LAK predicts that La3YSc2O6 (C2/m) has a DOS within ~0.4 eV of E_F of 0.319 states/eV per atom.